DFT results

trigonal CeCuSbH (P3m1) by HSE06 hybrid DFT -> calculated least direct gap 1.26 eV
cubic CdSc2S4 (Fd-3m) by HSE06 hybrid DFT -> calculated least direct gap 1.97 eV, calculated band gap with spin-orbit coupling 1.94 eV; vs experiment: optical gap = 2.3 eV (spinel, optical absorption)
triclinic HgCr2(P2O7)2 (P-1) by HSE06 hybrid DFT -> calculated least direct gap 3.56 eV, calculated band gap with spin-orbit coupling 3.28 eV
monoclinic Tl2PbPu3O12 (C2) by HSE06 hybrid DFT -> calculated least direct gap 2.49 eV
tetragonal AuInS2 (I-42m) by HSE06 hybrid DFT -> calculated least direct gap 3.34 eV, calculated band gap with spin-orbit coupling 2.70 eV, calculated least direct gap with spin-orbit coupling 3.16 eV
monoclinic SrS4O13 (C2/c) by r2SCAN meta-GGA -> calculated least direct gap 5.73 eV
orthorhombic KNb3O6(TeO3)2 (Pbcm) by HSE06 hybrid DFT -> calculated least direct gap 3.95 eV, calculated band gap with spin-orbit coupling 3.86 eV, calculated least direct gap with spin-orbit coupling 3.94 eV
triclinic Se2F (P1) by r²SCAN+rVV10 -> calculated least direct gap 1.16 eV
rhombohedral BaIn2As2O7 (R32) by HSE06 hybrid DFT -> calculated least direct gap 4.35 eV, calculated band gap with spin-orbit coupling 4.35 eV
triclinic RbBiCl14 (P1) by HSE06 hybrid DFT -> calculated least direct gap 3.72 eV, calculated band gap with spin-orbit coupling 3.66 eV, calculated least direct gap with spin-orbit coupling 3.66 eV
monoclinic Rb2Cu2ThTe4 (C2/m) by r²SCAN+rVV10 -> calculated least direct gap 0.62 eV, calculated band gap with spin-orbit coupling 0.56 eV
Na2BiSbSe4 (I-4m2) by HSE06 hybrid DFT -> calculated least direct gap 0.42 eV, calculated band gap with spin-orbit coupling 0.00 eV
orthorhombic Li4Mn(BO3)2 (Pnnm) by HSE06 hybrid DFT -> calculated least direct gap 4.92 eV
CrTiVTe4 (Cm) by HSE06 hybrid DFT -> calculated least direct gap 0.38 eV
monoclinic PdPuO4 (P21/c) by HSE06 hybrid DFT -> calculated least direct gap 1.97 eV
MnSn3Br8 (R-3m) by HSE06 hybrid DFT -> calculated least direct gap 3.05 eV, calculated band gap with spin-orbit coupling 2.96 eV
monoclinic C8H18O4S4 (C2/c) by HSE06 hybrid DFT -> calculated least direct gap 5.24 eV, calculated band gap with spin-orbit coupling 5.21 eV
Ba3Sc2Ge4O14 (C2) by GW (G₀W₀@r²SCAN) -> calculated least direct gap 5.49 eV, quasiparticle weight at valence top 0.76, quasiparticle weight at conduction bottom 0.84, calculated band gap with spin-orbit coupling 5.46 eV, calculated least direct gap with spin-orbit coupling 5.49 eV
La2ThPN5 (I4/mcm) by r2SCAN meta-GGA -> calculated least direct gap 1.63 eV, calculated band gap with spin-orbit coupling 1.46 eV
Sc2S3 (P-3m1) by HSE06 hybrid DFT -> calculated least direct gap 3.32 eV, calculated band gap with spin-orbit coupling 2.51 eV; vs experiment: Sc2S3 (Fddd): band gap = 2.8 eV
trigonal BaSn(PO4)2 (P-3) by HSE06 hybrid DFT -> calculated least direct gap 6.26 eV, calculated band gap with spin-orbit coupling 5.94 eV, calculated least direct gap with spin-orbit coupling 6.24 eV; vs experiment: BaSn(PO4)2 (C2/m): optical gap = 3.65 eV (UV absorption edge, UV-Vis absorption)
monoclinic Ba2ReF8 (C2/m) by HSE06 hybrid DFT -> calculated least direct gap 4.05 eV
monoclinic YbV(AsO4)2 (C2/m) by HSE06 hybrid DFT -> calculated least direct gap 2.01 eV
orthorhombic CeRuH5 (Immm) by HSE06 hybrid DFT -> calculated least direct gap 1.56 eV